DFT results

- Pb₂SSe [P4/mmm]: PBE (remark: doubtful: the cell and its end members may not have kept one structure) energy of mixing from PbS and PbSe in the Fm-3m structure 12.82 meV/atom